Simulation summary

4H-silicon carbide in P6_3mc, #186, hydrogen–vacancy complex (H_i–v_Si), at the k site of Si, total magnetic moment 1 μ_B for q = -2 and 0 μ_B for q = -3 by DD-r2SCAN => trap level Et − Ev (2−/3−) 2.79 eV, trap depth Ec − Et (2−/3−) 0.71 eV